Computed values

Crystal & Space group & Case & Functional & Result \\
\hline
tetragonal YTaGe & P4/nmm & (100) slab, 10.0 Å thin film & HSE & density of states N(E) averaged over approximately E_F ± 0.2 eV 0.596 states/eV per atom \\
Pt3Ga & - & (101)-oriented film, thickness ~9 Å, Ni replacing the outermost Pt atoms & GGA-PBEsol & density of states N(E) averaged over approximately E_F ± 0.2 eV 0.941 states/eV per atom; electron spin polarization in an energy window around E_F -20.50 %; maximum local spin moment 0.455 μB \\